DFT results

tetragonal Br₂CsI₂Rb₃ in I4mm
functional: GGA-PBEsol
direction-averaged hole mass mh (harmonic mean): 1.098 m₀
isotropic shear modulus μ (Hill approximation): 7.95 GPa
polycrystalline Young's modulus (Hill): 20.23 GPa
max. Γ phonon freq. (computed cell): 86.96 cm-1
ΔE_mix vs. P4/mmm Cs₂BrI and P4/mmm Rb₂BrI: 3.790 meV atom⁻¹
Voigt-Reuss-Hill Poisson ratio ν_VRH: 0.273

β-Ge3N4 in P63/m, (0001) surface, 7.7 Å film
functional: revPBE
electron affinity χ: 4.91 eV